K3CuGeSi3 [Pmn21] / r²SCAN / B0 23 GPa